Calculated properties

Compound	Case	Method	Remark	Result
c-silicon	substitutional Ag (Ag_{Si}), charge 0, spin 1/2, about Cs symmetry, nucleus: Si with 3 Si at 2.33 to 2.35 Å and 1 Ag at 2.47 Å, with the most spin, mean of 2 alike	r2SCAN on HSE06 geometries	not the lowest state that a search found; not HSE06's ground state; may be spin-contaminated; sensitive to the k-mesh; rough, as it's sensitive to the k-mesh; the isotropic part lacks core polarization	isotropic ²⁹Si hyperfine coupling a -112 MHz; axial ²⁹Si hyperfine coupling b (A∥ = a + 2b) -29.8 MHz
bare Mo(110) surface	reaction [C5H7O2]* + Mo(NtBu)2(NMe2)2 → NMe2* + [C5H7O2]Mo(NtBu)2(NMe2)* (Mo(NtBu)2(NMe2)2 = bis(tert-butylimido)bis(dimethylamido)molybdenum) at a full inhibitor layer of acetylacetone (enol) (bound by Hacac → C5H7O2* + ½ H2; 3.3 per nm²), 1.54 nm² surface unit cell, gas-phase pressure of 10 Pa	transition-state theory on optB88-vdW//r2SCAN+rVV10	not checked against measurements; from a constrained structure, not a true saddle; with estimated vibrations	Arrhenius activation energy of the reaction from the adsorbed state (250 °C) 4.51 eV; log10 of the rate constant of the reaction from the adsorbed state in s⁻¹ (250 °C) -33.9; log10 of the reaction probability per collision (250 °C) -45.1